First-principles data

- RhRuYP2 in #119: r2SCAN average Bader volume of Y 14.1 Å3, average Bader volume of Ru 16.0 Å3, average Bader volume of Rh 16.0 Å3, average Bader volume of P 15.4 Å3
- Ag3LaP2S8 in #15: r2SCAN band-gap shift per unit pressure -22.2 meV/GPa, calculated slope of E_g versus the natural logarithm of volume 0.83 eV, calculated hydrostatic deformation potential of the lowest direct gap (dE/d ln V) 0.63 eV, bulk modulus (K) 37.3 GPa
- K2AgRhF6 in Fm-3m: r2SCAN + spin-orbit coupling SO split-off energy 0.25 eV, valence-band spin-splitting energy 0.00 meV, valence-band spin-splitting strength α_v 0.00 eV Å, spin splitting of the conduction band 0.00 meV, conduction-band spin-splitting coefficient α 0.00 eV Å
- AlEuB3O7 in #67: r2SCAN net magnetization 0.58 μB per atom
- Na3Sr3Bi2Sb in P-62m: r2SCAN+rVV10 DOS effective mass m_d* of the conduction band 0.13 m0, effective density of states in the conduction band at 300 K 1.2e+18 cm⁻³, energy separation to the next conduction band 0.39 eV, effective mass of a hole (m*_h) 0.39 m0, m_dh* 0.59 m0, valence band effective density of states N_v at 300 K 1.1e+19 cm⁻³
- Ga2Ca2Si in #12: r2SCAN volume-normalised absorption cross-section of a small spherical particle in water over 400–700 nm 15 μm²/μm³, volume-normalised absorption cross-section of a small spherical particle in water over 700–1350 nm 6.9 μm²/μm³
- BiAuNa2 in #63: r2SCAN+rVV10 absolute value of the nuclear quadrupole coupling constant of bismuth 393 MHz, highest ν_NQR(Bi) 63.4 MHz
- CuAcRaTe3 in #63: r2SCAN+rVV10 zz component of the Ra electric-field-gradient tensor in its principal axis system -7.54 ×10²¹ V/m², electric field gradient asymmetry η at the radium nucleus 0.75, zz component of the Cu electric-field-gradient tensor in its principal axis system -1.49 ×10²¹ V/m², electric field gradient asymmetry η at the copper nucleus 0.12, absolute value of the nuclear quadrupole coupling constant of copper 7.92 MHz, highest ν_NQR(Cu) 3.97 MHz
- ZnNi6Cr in #123: r2SCAN L* 88, a* (CIELAB colour) 0.00, CIELAB yellow-blue coordinate b* 4, chroma in the CIE L*a*b* colour space 4
- CoCuRbSe3 in #11: r2SCAN mean interband ε″ (800–2500 nm) 6.9
- Cu6TlO8Br in #225: r2SCAN zz component of the Br electric-field-gradient tensor in its principal axis system 1.08 ×10²¹ V/m², electric field gradient asymmetry η at the bromine nucleus 0.93, absolute value of the nuclear quadrupole coupling constant of bromine 8.07 MHz, highest ν_NQR(Br) 4.57 MHz, zz component of the O electric-field-gradient tensor in its principal axis system -8.49 ×10²¹ V/m², electric field gradient asymmetry η at the oxygen nucleus 0.07
- NiMgSc3 in #11: r2SCAN zz component of the Mg electric-field-gradient tensor in its principal axis system 0.30 ×10²¹ V/m², electric field gradient asymmetry η at the magnesium nucleus 0.08, absolute value of the nuclear quadrupole coupling constant of magnesium 1.45 MHz, highest ν_NQR(Mg) 0.434 MHz, zz component of the Ni electric-field-gradient tensor in its principal axis system -9.22 ×10²¹ V/m², electric field gradient asymmetry η at the nickel nucleus 0.45
- Pt14VNb in #123: r2SCAN maximum local spin magnetic moment μ_spin within a sphere 1.36 μB
- Al2Au3Zr2 in #12: r2SCAN K_0 141 GPa
- Sc2TaRu3 in Cmmm: r2SCAN Re ε_r at 633 nm wavelength 6.5, ε_2 at 633 nm 24
- Au3NbZr4 in #123: r2SCAN average Bader volume of Zr 15.5 Å3, average Bader volume of Nb 21.9 Å3, average Bader volume of Au 25.4 Å3
- MoCr2SiO6 in #1: r2SCAN+U valence band effective density of states N_v at 300 K 4.8e+19 cm⁻³, E(VB) − E(VB−1) in the spin channel of the valence-band maximum 1.75 eV, separation of the valence-band edges of the two spin channels 2.02 eV
- HfBaSe3 in #194: r2SCAN+rVV10 reflectance (λ = 450 nm) 34 %, reflectance (λ = 550 nm) 27 %, reflectance (λ = 633 nm) 24 %, reflectance (λ = 650 nm) 23 %
- langasite-type Ba3Zn3TeO14P2: r2SCAN Ba 5p orbital occupancy per atom 5.9, barycentre of the filled part of the Ba 5p band referenced to the valence band edge E_v -10.63 eV, Zn 3d orbital occupancy per atom 9.9, barycentre of the filled part of the Zn 3d band referenced to the valence band edge E_v -4.17 eV, P 3p orbital occupancy per atom 1.1, barycentre of the filled part of the P 3p band referenced to the valence band edge E_v -5.43 eV
- SnGaLaGe in #47: r2SCAN absolute value of the nuclear quadrupole coupling constant of germanium 59.3 MHz, highest ν_NQR(Ge) 9.70 MHz
- Ti3La2O9 in #2: r2SCAN shifted to the HSE06 gap direct optical absorption onset E_onset at 1 μm⁻¹ 4.56 eV, calculated onset energy in excess of the band gap E_g 0.33 eV, direct optical absorption onset E_onset at 10 μm⁻¹ 5.04 eV, α_direct at λ = 589 nm 0.00 per μm, limiting efficiency of a 0.5-micrometre-thick solar cell based on the direct absorption spectrum 0.0 %
- InCu2RuSc4 in #166: r2SCAN maximum ρλ over the transport axes 20.0 ×10⁻¹⁶ Ω m²
- AgTi2ZrN in #123: r2SCAN reflectance (λ = 450 nm) 54 %, reflectance (λ = 550 nm) 49 %, reflectance (λ = 633 nm) 53 %, reflectance (λ = 650 nm) 53 %
- C7H6Cl4N2O2 in #9: r2SCAN+rVV10 C 2p orbital occupancy per atom 2.4, barycentre of the filled part of the C 2p band referenced to the valence band edge E_v -5.78 eV, H 1s orbital occupancy per atom 0.6, barycentre of the filled part of the H 1s band referenced to the valence band edge E_v -7.00 eV, O 2p orbital occupancy per atom 4.7, barycentre of the filled part of the O 2p band referenced to the valence band edge E_v -3.42 eV